First-principles data

| crystal | space group | system | functional | result |
|---|---|---|---|---|
| InAlO3 | R3m | -3.6% (11-20) biaxial strain, out-of-plane dimension fixed | LAK | strain energy per atom 47.16 meV per atom; mean in-plane stress (negative in compression) -19.71 GPa |
| 2H-SnS2 | - | uniaxially strained by -1% along [1-100] | PET-OMAD-S+D3(BJ) (machine-learned potential) | strain energy per atom 0.689 meV per atom; axial stress under uniaxial loading (tensile positive) -1.080 GPa |